Computed values

crystal & symmetry & theory & result \\
\hline
Ni14PtSn & Amm2 & r²SCAN & Ni-3d N(E_F) per eV per Ni atom 0.98; Pt-5d N(E_F) per eV per Pt atom 0.35; Sn-5s N(E_F) per eV per Sn atom 0.068; Sn-5p N(E_F) per eV per Sn atom 0.19 \\
Nb3GaCN & P-3m1 & r²SCAN & Nb-4d N(E_F) per eV per Nb atom 0.61; Ga-4s N(E_F) per eV per Ga atom 0.029; Ga-4p N(E_F) per eV per Ga atom 0.14; C-2p N(E_F) per eV per C atom 0.073; N-2p N(E_F) per eV per N atom 0.16 \\